First-principles data

zinc-blende SiGe, Zn_Si defect, an ordered alloy, charge 0, spin 1, about C3v symmetry, nucleus: Ge with 1 Zn at 2.37 Å and 3 Si at 2.39 Å, 3.99 Å from the atom with the most spin / PBEsol on HSE06 geometries (remark: probably depends on the cell's size) / integrated spin magnetization in the atom's Voronoi volume: 0.017 electrons
diamond cubic Si (Fd-3m), In on Si's site next to interstitial Cr, charge +1, spin 2, about Cs symmetry, nucleus: Si with 4 Si at 2.33 to 2.41 Å and 1 Cr at 2.56 Å, 2.56 Å from the atom with the most spin / PBEsol on HSE06 geometries / integrated spin magnetization in the atom's Voronoi volume: 0.083 electrons
3C-SiC (F-43m), Ag on Si's site, 3C polytype, charge 0, spin 3/2, about Td symmetry, nucleus: Si with 4 C at 1.88 to 1.89 Å, 6.18 Å from the atom with the most spin, mean of 12 alike / DD-PBE0 on HSE06 geometries / integrated spin magnetization in the atom's Voronoi volume: 0.004 electrons
α-Ge, Si_Ge–Hᵢ complex, at the measured lattice, charge 0, spin 1/2, about C3v symmetry, nucleus: Ge with 4 Ge at 2.43 to 2.45 Å, 3.71 Å from the atom with the most spin, mean of 3 alike / DD-PBE0 on HSE06 geometries (remark: this charge is never the stable one; probably depends on the cell's size) / integrated spin magnetization in the atom's Voronoi volume: 0.011 electrons
monoclinic HfO2 (P21/c), La on Hf's site next to S on O's site, charge 0, spin 1/2, on the O site with 3 Hf at a mean 2.08 Å, about C1 symmetry, nucleus: La with 6 O at 2.24 to 2.45 Å and 1 S at 2.94 Å, part of the defect, 2.94 Å from the atom with the most spin / DD-PBE0 on HSE06 geometries (remark: this charge is never the stable one) / integrated spin magnetization in the atom's Voronoi volume: 0.025 electrons
beta-Si3N4 (P63/m), Pd on Si's site, charge -2, spin 1, about Cs symmetry, nucleus: Si with 4 N at 1.64 to 1.77 Å, 2.95 Å from the atom with the most spin, mean of 2 alike / HSE06 / integrated spin magnetization in the atom's Voronoi volume: 0.013 electrons / Ns↑ − Ns↓ in the atom's PAW sphere: 0.001 electrons / p-orbital spin population in the atom's PAW sphere: 0.002 electrons / integrated d spin density inside the atomic PAW sphere: 0.005 electrons
rutile SnO2 (P42/mnm), Y on Sn's site, charge 0, spin 1/2, about Cs symmetry, nucleus: Y with 6 O at 2.13 to 2.38 Å, part of the defect, 2.38 Å from the atom with the most spin / HSE06 / integrated spin magnetization in the atom's Voronoi volume: -0.005 electrons / Ns↑ − Ns↓ in the atom's PAW sphere: -0.001 electrons / p-orbital spin population in the atom's PAW sphere: -0.005 electrons / integrated d spin density inside the atomic PAW sphere: -0.006 electrons
zinc-blende BN, Fe_B defect, charge -1, spin 2, about D2d symmetry, nucleus: Fe with 4 N at 1.84 Å, part of the defect and with the most spin / DD-PBE0 on HSE06 geometries / integrated spin magnetization in the atom's Voronoi volume: 3.323 electrons
wurtzite GaN (P6₃mc), Fe_Ga–S_N complex, charge 0, spin 2, about Cs symmetry, nucleus: Fe with 3 N at 1.97 to 2.05 Å and 1 S at 2.29 Å, part of the defect and with the most spin / HSE06 / integrated spin magnetization in the atom's Voronoi volume: 3.581 electrons / Ns↑ − Ns↓ in the atom's PAW sphere: 0.030 electrons / p-orbital spin population in the atom's PAW sphere: 0.061 electrons / integrated d spin density inside the atomic PAW sphere: 3.399 electrons
alpha-quartz SiO₂, P_Si–Zr_Si complex, charge 0, spin 1/2, about C1 symmetry, nucleus: P with 4 O at 1.58 to 1.73 Å, part of the defect and with the most spin / DD-PBE0 on HSE06 geometries (remark: this charge is never the stable one) / integrated spin magnetization in the atom's Voronoi volume: 0.565 electrons
Hf1 O4 Zr1 (Pc), Co_Hf defect, polar orthorhombic phase, Hf and Zr in alternate (001) planes, charge 0, spin 5/2, about C1 symmetry, nucleus: Co with 6 O at 1.96 to 2.09 Å, part of the defect and with the most spin / DD-PBE0 on HSE06 geometries (remark: a lower, rearranged state exists) / integrated spin magnetization in the atom's Voronoi volume: 3.178 electrons
zinc-blende GaP, N_P–V_P complex, charge 0, spin 1/2, about C1 symmetry, nucleus: Ga with 1 N at 2.06 Å and 2 P at 2.44 to 2.45 Å, with the most spin / r2SCAN on HSE06 geometries (remark: this charge is never the stable one) / integrated spin magnetization in the atom's Voronoi volume: 0.401 electrons
HfSiO4 (I41/amd), Al on Si's site next to Ti on Hf's site, charge 0, spin 1/2, about Cs symmetry, nucleus: Al with 4 O at 1.70 to 1.83 Å, part of the defect, 1.83 Å from the atom with the most spin / PBEsol on HSE06 geometries / integrated spin magnetization in the atom's Voronoi volume: -0.005 electrons
baddeleyite (ZrO₂), Sc_Zr–Ti_Zr complex, charge 0, spin 1/2, about C1 symmetry, nucleus: Ti with 7 O at 1.81 to 2.44 Å, part of the defect, 4.21 Å from the atom with the most spin / PBEsol on HSE06 geometries (remark: a lower, rearranged state exists) / integrated spin magnetization in the atom's Voronoi volume: -0.002 electrons
sinoite (Si₂N₂O), B_Si–P_Si complex, charge +1, spin 1/2, about C1 symmetry, nucleus: Si with 1 O at 1.61 Å and 3 N at 1.70 to 1.82 Å, 1.82 Å from the atom with the most spin / DD-PBE0 on HSE06 geometries (remark: not fully relaxed) / integrated spin magnetization in the atom's Voronoi volume: -0.004 electrons
cubic Y₂O₃, N_O–N_O complex, charge +1, spin 1/2, about C2 symmetry, nucleus: Y with 5 O at 2.23 to 2.30 Å and 1 N at 2.46 Å, 2.46 Å from the atom with the most spin, mean of 4 alike / r2SCAN on HSE06 geometries / integrated spin magnetization in the atom's Voronoi volume: 0.023 electrons